crystal & symmetry & theory & formation energy per atom [eV per atom] \\
\hline
SrZn15S16 & Pc & r2SCANh & -1.1 \\
BaY$_2$Sc$_2$Ru$_2$Sn & #63 & r2SCAN+rVV10 & -0.6 \\
Ba$_3$HfTi$_2$N$_6$ & #64 & r²SCAN & -1.5 \\
Pb$_2$OsO$_6$ & #136 & r²SCAN & -1.1 \\